Computed values

Formula & Symmetry & Theory & Remark & Total magnetic moment per atom [μB per atom] & expt. \\
\hline
Gd$_2$RbS$_2$Sb & P6$_3$/mmc, hexagonal & PBE & - & 0.00 & - \\
BrH$_2$O$_2$Sc & Cc, monoclinic & r2SCAN+rVV10 & - & 0.00 & - \\
RbBrF$_4$ (rubidium tetrafluorobromate) & I4/mcm, tetragonal & PBE0 & - & 0.00 & - \\
As$_4$Ca$_3$Li$_2$Zn$_2$ & P$\bar{3}$m1, trigonal & r2SCAN+rVV10 & - & 0.00 & - \\
D022-TiGa3 & I4/mmm & r²SCAN & - & 0.00 & - \\
FeO(SO4) & P4/n & r²SCAN & - & 0.00 & - \\
FePd$_3$ & P6$_3$/mmc, hexagonal & PBE & - & 1.06 & FePd3 (Cu3Au type, Pm-3m): saturation moment per atom 1.1 μB (atomically ordered, low temperature) \\
ZrSi (zirconium monosilicide) & Fm$\bar{3}$m, cubic & PBE & - & 0.00 & - \\
BC$_2$N & Pmm2, orthorhombic & r2SCANh & - & 0.00 & - \\
Cs$_3$H$_6$In & Fm$\bar{3}$m, cubic & r²SCAN & - & 0.00 & - \\
N$_2$NdPm & R$\bar{3}$m, rhombohedral & r2SCAN+rVV10 & 4f moments left out & 0.00 & - \\
BrCaHS & P6$_3$mc, hexagonal & r2SCAN+rVV10 & - & 0.00 & - \\